Simulation summary

[DFT-r2SCAN] Hf5N4 in I4/m: bulk modulus B = 241 GPa